Relaxed structures from a DFT study of EtOH adsorbed on amorphous Ta2O5 with 4.7 OH per nm²

They can include metastable forms and reference structures, such as a clean host or a free molecule. Learned potentials proposed many of the starting structures, and made any amorphous part.

A slab (C2H18O67Ta24), relaxed in r2SCAN+rVV10 with the first 49 atoms held:
111
Lattice="11.1278 0 0 -0.443 11.4116 0 0 0 33" pbc="T T F"
H 3.724 9.519 5
H 2.882 7.387 5.176
O 2.842 9.295 5.318
O 2.924 6.495 5.567
H 0.595 9.244 5.573
H 1.855 0.684 6.546
O 0.745 9.534 6.479
H 6.773 5.905 6.679
O 9.882 7.999 6.74
O 7.698 6.181 6.752
O 4.599 10.291 6.785
O 2.536 0.328 7.125
O 4.84 5.154 7.054
Ta 2.679 9.712 7.248
Ta 3.183 6.081 7.387
O 7.596 0.341 7.471
O 9.711 10.951 7.577
H 5.228 4.593 7.747
O 1.61 5.16 7.701
O 10.525 2.332 7.774
O 10.202 5.142 7.752
Ta 9.133 6.652 7.841
O 3.209 7.957 7.753
Ta 5.841 0.005 8.033
O 1.934 2.64 7.963
Ta 10.502 9.309 8.037
O 4.866 1.625 8.154
Ta 9.224 1.087 8.33
Ta 0.371 3.85 8.551
O 7.918 2.576 8.663
O 1.227 9.525 8.707
Ta 3.028 1.444 8.814
O 8.508 8.423 8.819
O 3.427 10.754 8.916
O -0.254 7.551 9.128
O 3.652 5.793 9.381
O 8.093 5.995 9.474
O 5.946 4.169 9.618
O 5.814 10.594 9.649
Ta 7.89 4.029 9.814
O 9.86 3.814 9.904
O 9.649 0.663 10.041
O 5.704 8.032 9.97
O 10.435 9.963 10.014
O 1.763 1.004 10.234
O 3.557 2.826 10.165
O 1.224 3.877 10.188
Ta 7.494 7.897 10.373
O 2.809 8.551 10.393
Ta 4.33 4.605 10.549
Ta 0.815 8.43 10.539
Ta 4.377 9.52 10.607
Ta -0.199 11.404 11.213
O 1.221 6.74 11.378
O 7.717 9.407 11.463
O 3.776 11.223 11.508
O -0.047 2.023 11.564
O 7.978 3.501 11.571
Ta 1.93 2.726 11.721
O 10.227 8.089 11.73
O 1.001 9.981 11.718
O 5.387 5.458 11.917
Ta 9.997 3.561 11.998
O 2.912 4.611 11.96
O 9.932 5.412 12.034
O 7.7 6.828 12.011
O 4.832 9.013 12.336
O 3.553 2.32 12.708
O 9.723 11.103 12.697
O 1.641 0.872 12.762
O 0.766 3.92 12.842
Ta 1.742 5.857 12.997
Ta 3.499 0.4 13.081
Ta 9.66 7.013 13.094
O 3.021 7.227 13.2
Ta 8.212 10.161 13.155
O 6.737 11.329 13.234
Ta 6.511 5.935 13.34
O 9.331 3.118 13.71
O 0.171 6.64 13.939
O 8.666 8.491 13.968
O 2.92 10.104 14.023
Ta 4.005 8.556 14.135
O 8.352 5.727 14.211
O 6.375 4.28 14.311
O 5.637 7.218 14.254
O 4.866 0.83 14.444
H 3.039 4.538 14.85
O 2.333 5.19 14.791
Ta 8.1 3.851 15.022
Ta 6.576 0.4 15.053
H 10.862 4.085 15.082
O 5.45 9.707 15.099
O 8.022 10.765 15.168
O 7.423 2.066 15.269
H 6.13 9.115 15.442
O 10.187 4.224 15.765
H 2.992 6.905 15.763
O 3.352 7.809 15.766
H 8.414 10.318 15.921
H 0.08 5.925 16.328
C 10.727 5.077 16.817
O 6.353 0.167 16.95
O 7.894 4.29 16.882
H 1.402 3.939 17.072
H 5.465 10.824 17.341
H 7.12 3.97 17.355
H 9.858 5.411 17.378
C 0.563 4.295 17.671
H 0.066 3.445 18.14
H 0.961 4.942 18.455

A slab (C2H18O67Ta24), relaxed in r2SCAN+rVV10 with the first 49 atoms held:
111
Lattice="11.1278 0 0 -0.443 11.4116 0 0 0 33" pbc="T T F"
H 3.724 9.519 5
H 2.882 7.387 5.176
O 2.842 9.295 5.318
O 2.924 6.495 5.567
H 0.595 9.244 5.573
H 1.855 0.684 6.546
O 0.745 9.534 6.479
H 6.773 5.905 6.679
O 9.882 7.999 6.74
O 7.698 6.181 6.752
O 4.599 10.291 6.785
O 2.536 0.328 7.125
O 4.84 5.154 7.054
Ta 2.679 9.712 7.248
Ta 3.183 6.081 7.387
O 7.596 0.341 7.471
O 9.711 10.951 7.577
H 5.228 4.593 7.747
O 1.61 5.16 7.701
O 10.525 2.332 7.774
O 10.202 5.142 7.752
Ta 9.133 6.652 7.841
O 3.209 7.957 7.753
Ta 5.841 0.005 8.033
O 1.934 2.64 7.963
Ta 10.502 9.309 8.037
O 4.866 1.625 8.154
Ta 9.224 1.087 8.33
Ta 0.371 3.85 8.551
O 7.918 2.576 8.663
O 1.227 9.525 8.707
Ta 3.028 1.444 8.814
O 8.508 8.423 8.819
O 3.427 10.754 8.916
O -0.254 7.551 9.128
O 3.652 5.793 9.381
O 8.093 5.995 9.474
O 5.946 4.169 9.618
O 5.814 10.594 9.649
Ta 7.89 4.029 9.814
O 9.86 3.814 9.904
O 9.649 0.663 10.041
O 5.704 8.032 9.97
O 10.435 9.963 10.014
O 1.763 1.004 10.234
O 3.557 2.826 10.165
O 1.224 3.877 10.188
Ta 7.494 7.897 10.373
O 2.809 8.551 10.393
Ta 4.33 4.605 10.549
Ta 0.814 8.433 10.538
Ta 4.377 9.519 10.608
Ta -0.202 11.406 11.214
O 1.218 6.746 11.382
O 7.714 9.408 11.462
O 3.775 11.222 11.508
O -0.051 2.024 11.566
O 7.979 3.494 11.57
Ta 1.928 2.725 11.72
O 10.218 8.092 11.721
O 0.998 9.98 11.719
O 5.385 5.46 11.917
Ta 9.995 3.564 12.004
O 2.916 4.609 11.965
O 9.922 5.415 12.025
O 7.693 6.829 12.012
O 4.828 9.01 12.338
O 3.549 2.316 12.707
O 9.719 11.104 12.697
O 1.637 0.871 12.76
O 0.767 3.925 12.831
Ta 1.742 5.854 12.994
Ta 3.494 0.397 13.079
Ta 9.652 7.016 13.085
O 3.035 7.207 13.204
Ta 8.208 10.162 13.154
O 6.73 11.324 13.232
Ta 6.505 5.937 13.343
O 9.342 3.151 13.727
O 0.164 6.645 13.921
O 8.663 8.493 13.968
O 2.916 10.098 14.019
Ta 4.003 8.552 14.138
O 8.345 5.73 14.213
O 6.368 4.284 14.314
O 5.638 7.222 14.263
O 4.859 0.828 14.444
O 2.262 5.206 14.824
H 2.942 4.529 14.908
Ta 6.571 0.401 15.049
Ta 8.091 3.859 15.03
O 5.442 9.707 15.105
H 10.851 4.31 15.16
O 8.015 10.766 15.166
O 7.421 2.067 15.252
H 6.127 9.117 15.442
O 10.157 4.255 15.836
H 2.954 6.915 15.762
O 3.333 7.812 15.765
H 8.41 10.322 15.92
H -0.159 6.869 16.311
O 6.353 0.177 16.948
O 7.85 4.272 16.895
H 9.322 6.582 16.927
H 0.558 4.644 17.145
C 10.624 4.88 17.069
C 10.381 6.369 17.081
H 7.065 3.938 17.338
H 5.464 10.836 17.343
H 10.076 4.378 17.861
H 10.675 6.769 18.053

A slab (C2H18O67Ta24), relaxed in r2SCAN+rVV10 with the first 49 atoms held:
111
Lattice="11.1278 0 0 -0.443 11.4116 0 0 0 33" pbc="T T F"
H 3.724 9.519 5
H 2.882 7.387 5.176
O 2.842 9.295 5.318
O 2.924 6.495 5.567
H 0.595 9.244 5.573
H 1.855 0.684 6.546
O 0.745 9.534 6.479
H 6.773 5.905 6.679
O 9.882 7.999 6.74
O 7.698 6.181 6.752
O 4.599 10.291 6.785
O 2.536 0.328 7.125
O 4.84 5.154 7.054
Ta 2.679 9.712 7.248
Ta 3.183 6.081 7.387
O 7.596 0.341 7.471
O 9.711 10.951 7.577
H 5.228 4.593 7.747
O 1.61 5.16 7.701
O 10.525 2.332 7.774
O 10.202 5.142 7.752
Ta 9.133 6.652 7.841
O 3.209 7.957 7.753
Ta 5.841 0.005 8.033
O 1.934 2.64 7.963
Ta 10.502 9.309 8.037
O 4.866 1.625 8.154
Ta 9.224 1.087 8.33
Ta 0.371 3.85 8.551
O 7.918 2.576 8.663
O 1.227 9.525 8.707
Ta 3.028 1.444 8.814
O 8.508 8.423 8.819
O 3.427 10.754 8.916
O -0.254 7.551 9.128
O 3.652 5.793 9.381
O 8.093 5.995 9.474
O 5.946 4.169 9.618
O 5.814 10.594 9.649
Ta 7.89 4.029 9.814
O 9.86 3.814 9.904
O 9.649 0.663 10.041
O 5.704 8.032 9.97
O 10.435 9.963 10.014
O 1.763 1.004 10.234
O 3.557 2.826 10.165
O 1.224 3.877 10.188
Ta 7.494 7.897 10.373
O 2.809 8.551 10.393
Ta 0.808 8.43 10.544
Ta 4.328 4.61 10.552
Ta 4.375 9.519 10.61
Ta -0.21 11.405 11.217
O 1.219 6.769 11.425
O 7.695 9.403 11.476
O 3.767 11.208 11.51
O -0.046 2.029 11.555
O 8.006 3.509 11.585
Ta 1.948 2.715 11.716
O 10.196 8.095 11.697
O 0.989 9.981 11.724
O 5.377 5.483 11.903
Ta 10.036 3.586 11.975
O 2.913 4.608 11.951
O 9.978 5.426 11.965
O 7.692 6.817 11.993
O 4.832 9.018 12.353
O 3.557 2.29 12.677
O 9.695 11.106 12.69
O 1.618 0.871 12.767
O 0.788 3.916 12.848
Ta 1.746 5.829 13.02
Ta 3.467 0.369 13.083
Ta 9.63 7.005 13.05
Ta 8.199 10.149 13.172
O 6.687 11.292 13.249
Ta 6.482 5.942 13.348
O 3.035 7.173 13.262
O 9.389 3.154 13.74
O 0.118 6.634 13.937
O 8.677 8.48 13.962
O 2.88 10.058 13.977
O 8.347 5.668 14.12
Ta 4.018 8.54 14.14
O 5.668 7.273 14.243
O 6.277 4.343 14.368
O 4.804 0.807 14.459
O 2.318 5.266 14.825
Ta 8.041 3.762 14.898
Ta 6.512 0.336 15.053
O 5.34 9.757 15.222
O 8.014 10.754 15.161
O 7.333 2.032 15.286
H 2.009 4.473 15.27
H -0.133 6.129 15.734
H 3.063 6.925 15.847
O 3.402 7.836 15.805
H 0.303 8.521 15.87
H 8.305 10.212 15.898
H 5.496 9.42 16.113
H 9.186 7.519 16.396
O 8.723 4.263 16.54
H 9.482 4.938 16.631
O 10.606 6.017 16.624
C -0.027 8.392 16.903
O 6.438 0.059 16.977
C 10.066 7.296 17.014
H 10.683 9.342 17.246
H 0.849 8.168 17.512
H 6.843 0.697 17.57
H 9.732 7.164 18.044

A slab (C2H18O67Ta24), relaxed in r2SCAN+rVV10 with the first 49 atoms held:
111
Lattice="11.1278 0 0 -0.443 11.4116 0 0 0 33" pbc="T T F"
H 3.724 9.519 5
H 2.882 7.387 5.176
O 2.842 9.295 5.318
O 2.924 6.495 5.567
H 0.595 9.244 5.573
H 1.855 0.684 6.546
O 0.745 9.534 6.479
H 6.773 5.905 6.679
O 9.882 7.999 6.74
O 7.698 6.181 6.752
O 4.599 10.291 6.785
O 2.536 0.328 7.125
O 4.84 5.154 7.054
Ta 2.679 9.712 7.248
Ta 3.183 6.081 7.387
O 7.596 0.341 7.471
O 9.711 10.951 7.577
H 5.228 4.593 7.747
O 1.61 5.16 7.701
O 10.525 2.332 7.774
O 10.202 5.142 7.752
Ta 9.133 6.652 7.841
O 3.209 7.957 7.753
Ta 5.841 0.005 8.033
O 1.934 2.64 7.963
Ta 10.502 9.309 8.037
O 4.866 1.625 8.154
Ta 9.224 1.087 8.33
Ta 0.371 3.85 8.551
O 7.918 2.576 8.663
O 1.227 9.525 8.707
Ta 3.028 1.444 8.814
O 8.508 8.423 8.819
O 3.427 10.754 8.916
O -0.254 7.551 9.128
O 3.652 5.793 9.381
O 8.093 5.995 9.474
O 5.946 4.169 9.618
O 5.814 10.594 9.649
Ta 7.89 4.029 9.814
O 9.86 3.814 9.904
O 9.649 0.663 10.041
O 5.704 8.032 9.97
O 10.435 9.963 10.014
O 1.763 1.004 10.234
O 3.557 2.826 10.165
O 1.224 3.877 10.188
Ta 7.494 7.897 10.373
O 2.809 8.551 10.393
Ta 0.81 8.432 10.542
Ta 4.33 4.611 10.552
Ta 4.378 9.512 10.612
Ta -0.209 11.405 11.219
O 1.211 6.768 11.417
O 7.695 9.411 11.469
O 3.769 11.205 11.516
O -0.041 2.029 11.56
O 8.01 3.51 11.585
Ta 1.952 2.713 11.716
O 10.188 8.101 11.692
O 0.987 9.979 11.728
O 5.378 5.482 11.907
Ta 10.042 3.593 11.972
O 2.917 4.602 11.951
O 9.975 5.433 11.972
O 7.685 6.822 11.995
O 4.815 8.994 12.342
O 3.568 2.288 12.684
O 9.697 11.111 12.692
O 1.63 0.869 12.768
O 0.794 3.919 12.844
Ta 1.749 5.835 13.01
Ta 3.48 0.374 13.086
Ta 9.628 7.018 13.052
O 3.062 7.151 13.227
Ta 8.188 10.164 13.16
O 6.703 11.315 13.257
Ta 6.48 5.943 13.353
O 9.402 3.174 13.742
O 0.122 6.658 13.93
O 8.657 8.489 13.96
O 2.897 10.066 14.012
O 8.347 5.685 14.123
Ta 4 8.533 14.15
O 5.665 7.263 14.275
O 6.29 4.343 14.37
O 4.825 0.792 14.47
O 2.297 5.284 14.83
Ta 8.061 3.78 14.906
Ta 6.532 0.364 15.086
O 5.419 9.695 15.126
O 7.995 10.753 15.179
O 7.366 2.046 15.283
H 1.941 4.525 15.297
H 6.096 9.101 15.473
H -0.117 6.174 15.723
H 2.989 6.884 15.786
O 3.331 7.798 15.771
H 0.264 8.583 15.845
H 8.408 10.325 15.933
H 9.187 7.534 16.421
O 8.754 4.293 16.538
H 9.511 4.968 16.63
O 10.634 6.054 16.618
C -0.03 8.437 16.886
O 6.334 0.136 16.975
C 10.084 7.323 17.019
H 10.679 9.375 17.258
H 5.463 10.815 17.422
H 0.87 8.214 17.46
H 9.774 7.188 18.056
